Simulation summary

At the CCSD(T)//ωB97X-D3(BJ) level, the gas-phase protolysis GaH2F + H2 → GaH3 + HF shows a reaction enthalpy at 298 K of 87.9 kJ/mol.